Simulation summary

interstitial C at the metastable form of the coincidence interface of C54 TiSi2(001) with N-terminated TiN(111), most stable interstitial site, one solute atom per 1.38 nm², matched at 7:19 surface cells, rotated by 4.2°, TiN strained by -3.1% and -3.6%, with a the shortest axis and c the longest by DFT-r2SCAN (remark: not checked against measurements; an idealized interface, with no sites tried inside the TiN; the clean interface may be only metastable) → solute segregation energy from a bulk interstitial position in TiSi2 (negative for binding) -2.23 eV